First-principles data

With LAK with a full core hole on r²SCAN geometries, we obtain for an O atom (neighbours Ga at 1.86 Å (which has 4 O), Ga at 1.89 Å (5 O), Ga at 1.94 Å (5 O)) in amorphous Ga2O3 (defect-free, quenched sample 1, 1 eV broadening, energy scale calibrated to ZnO's measured peak) (remark: such values missed their lab check; a learned potential made the glass) an O K-edge XANES onset energy at σ = 0.25 Mb of 533.09 eV, a spectral centroid E_c of the oxygen K-edge absorption in the range 528 to 548 eV of 538.66 eV, an oxygen K-edge absorption peak energy (1st of 3 peaks) of 535.0 eV, an energy of the 2nd of 3 maxima in the oxygen K-edge X-ray absorption spectrum of 536.7 eV and a position of the 3rd of 3 oxygen K-edge X-ray absorption peaks of 542.2 eV. With rev-vdW-DF2, we obtain for a MoSe2/WSe2/WSe2 trilayer with AbA BaB AcA stacking (bottom to top) (atomic planes listed from the bottom, A/B/C for anions, layers strained to share one in-plane unit cell) (remark: not checked against measurements) a lattice constant of 3.297 Å, a layer-layer binding energy per vdW interface of 22.67 meV Å⁻², an out-of-plane potential difference (top minus bottom, in vacuum) of -13.0 mV and an out-of-plane dipole moment per unit area P_2D (positive upward) of -0.115 pC/m. Calculations on a single Mo-for-Si substitution 0.3 Å under the mixed Ni–Si termination of NiSi(111) (shortest axis b, longest axis c, molybdenum relaxes out of the lattice site) with rev-vdW-DF2 (remark: this method missed its lab check on pure metals) yield a Mo_Si defect formation energy with chemical potentials from solid Mo and solid Si of 2.15 eV and a segregation energy relative to the equivalent site 4.9 Å below the surface (negative if this site is favored) of -0.52 eV. Calculations on a 5-layer stack of BN in Ab Bc Ab Ca Ab stacking (registry given bottom first, anions in caps) with optB86b-vdW (remark: not checked against measurements) yield a fixed lattice constant (a = a_monolayer) of 2.510 Å, a layer-layer binding energy per vdW interface of 25.54 meV Å⁻², an out-of-plane potential difference (top minus bottom, in vacuum) of -6.7 mV and an out-of-plane dipole moment per unit area P_2D (positive upward) of -0.059 pC/m. Calculations on ion-pair production in the gas phase (e + SeHI → SeH⁺ + I⁻ + e) with ωB97M-V//ωB97X-D3(BJ) (remark: not checked against measurements) yield a thermochemical threshold at 0 K of 8.45 eV. With HSE06 on r²SCAN+rVV10 geometries, we obtain for Yb-doped tetragonal (P42/nmc) Hf0.5Zr0.5O2 with Yb on 18.8% of cation sites and compensating vacancies on 4.69% of O sites (fully relaxed Hf13Zr13Yb6O61 supercell, one special quasi-random structure) (remark: not checked against measurements; nearer to cubic than to tetragonal; 4f levels left out) a computed E_gap (counting any defect levels) of 5.5 eV. With HSE06, we obtain for migration of the Ar interstitial in monoclinic HfO2 in P2_1/c, #14 (path: the lowest for long-range travel within one plane, charge 0) (remark: not checked against measurements) an activation energy for migration of 2.53 eV, a ΔV_m (> 0 if the migration barrier rises under compression) of 9.6 Å3, a slope of migration energy vs. tensile biaxial strain in the (001) plane of -226 meV/% and a strain coefficient of the migration energy under uniaxial tension along [100] of -82 meV/%. With LAK on r²SCAN geometries, we obtain for an O atom (bonded to 2 Ga and 1 Zn; 3.36 Å from the defect) at interstitial H (charge -1; as H on metal; nearest metals Zn at 1.7 Å, Zn at 1.7 Å, Ga at 2.5 Å, Zn at 3.0 Å and Ga at 3.2 Å) in amorphous multicomponent oxide with In, Ga and Zn cations in a mole ratio of 1:1:2 (remark: such values missed their lab check; a learned potential made the glass; usually not the lowest form at this charge) a ¹⁷O NMR quadrupolar coupling parameter C_Q of -4.48 MHz.